DFT results

formula, space group, functional, remark, bulk over shear modulus, longitudinal sound speed [km/s], transverse sound speed [km/s], mean sound speed [km/s], Debye temperature [K], minimum lattice thermal conductivity [W/(m K)]
Ta3S4, "P63/m, hexagonal", DFT-r2SCAN, "metallic, and in good metals electrons carry most of the heat", 1.79, 4.64, 2.63, 2.92, 325, 0.77
RuFe2ScC, "P4/mmm, tetragonal", DFT-r2SCAN, "metallic, and in good metals electrons carry most of the heat", 1.93, 6.41, 3.55, 3.95, 508, 1.4
Pd2Mg8Si, "C2/m, monoclinic", DFT-r2SCAN, "metallic, and in good metals electrons carry most of the heat", 2.17, 5.18, 2.77, 3.09, 344, 0.83
Nb2Ba2O7, "C2/m, monoclinic", DFT-r2SCAN, -, 3.39, 4.11, 1.89, 2.13, 232, 0.59
NbP2Se8, "P-4n2, tetragonal", r2SCAN+rVV10, -, 3.07, 2.35, 1.12, 1.26, 124, 0.28
Sc6CP2Se3, "C2/m, monoclinic", DFT-r2SCAN, "metallic, and in good metals electrons carry most of the heat", 1.42, 6.64, 4.00, 4.42, 497, 1.2
NbMnO4, "Pm, monoclinic", r2SCAN+U, -, 1.72, 6.08, 3.48, 3.87, 506, 1.4
MoSmO4F, "P21/c, monoclinic", DFT-r2SCAN, -, 2.39, 5.00, 2.59, 2.90, 352, 0.94
Co2V2O11Se2, "P21/m, monoclinic", r2SCAN+U, -, 1.67, 5.23, 3.02, 3.35, 423, 1.1
Al4ZnS7, "Pmn21, orthorhombic", r2SCAN+rVV10, -, 1.52, 4.88, 2.89, 3.20, 330, 0.71
ordered BaZn2In0.5Al1.5, "P-4m2, tetragonal", DFT-r2SCAN, "metallic, and in good metals electrons carry most of the heat", 1.58, 4.25, 2.49, 2.76, 288, 0.63
Zn6Pt5Mn, "Cmmm, orthorhombic", DFT-r2SCAN, "metallic, and in good metals electrons carry most of the heat", 2.61, 4.35, 2.19, 2.46, 302, 0.83
ZnTaHf2, "P4/mmm, tetragonal", DFT-r2SCAN, "metallic, and in good metals electrons carry most of the heat", 3.04, 3.81, 1.82, 2.05, 228, 0.58
PbCs2F6, "P-3m1, trigonal", DFT-r2SCAN, -, 2.04, 2.71, 1.48, 1.65, 181, 0.43
Cr4GaZnSe8, "F-43m, cubic", DFT-r2SCAN, "metallic, and in good metals electrons carry most of the heat", 2.27, 4.50, 2.37, 2.65, 285, 0.67
IrNiCa2N2, "P42/mnm, tetragonal", DFT-r2SCAN, "metallic, and in good metals electrons carry most of the heat", 2.04, 5.62, 3.06, 3.41, 407, 1.0